r2SCAN+rVV10 gives a gain peak (mostly the O-H stretch of hydrogen-bonded OH bonded to two Al; the higher in wavenumber of 2 such) in the infrared difference spectrum (after less before, reacting groups only, field normal to the surface, 20 cm-1 line width) of the step O-H* + SiPh(OMe)3 → O-SiPh(OMe)2* + MeOH on (0001)-oriented α-Al2O3 with a hydroxylated surface (15.3 bridging OH sites/nm²) (computational cell 1.4 nm² in area) (remark: not checked against measurements; the product may have lower forms) an infrared intensity gained (per cell, as that of one line of the same height) of 91 km/mol.

r2SCAN+rVV10 gives a gain peak (mostly the O-H stretch of hydrogen-bonded OH bonded to Si) in the infrared difference spectrum (after less before, reacting groups only, field normal to the surface, 20 cm-1 line width) of the step O-HfCl3* + H2S → O-HfCl2(SH)* + HCl (earlier: HfCl4 binds at O-H and loses Cl as HCl) on α-cristobalite SiO2(101) with 4.9 single silanols per nm² (1.6 nm² cell) (remark: not checked against measurements; the product may have lower forms) an infrared intensity gained (per cell, as that of one line of the same height) of 220 km/mol.